First-principles data

VCrAsO₆ [P312, no. 149] by r2SCAN -> ΔHf -2.00 eV atom⁻¹
VCrBO₇ [P2₁, no. 4] by PBE -> crystal density 2.34 g/cm^3, decomposition energy ΔEd (compound minus competing phases) 6 meV/atom, cohesive energy 5.83 eV atom⁻¹